1. SrAl2SnO6 [I-42m, #121]: rigid-ion Morse (force field) mean atomic volume 10.4 Å3/atom
2. ordered Si0.5Ge0.25Sn0.25 [P-4m2, #115], +1% biaxial strain in the (001) plane: GFN1-xTB (tight binding) mean atomic volume 25.1 Å3/atom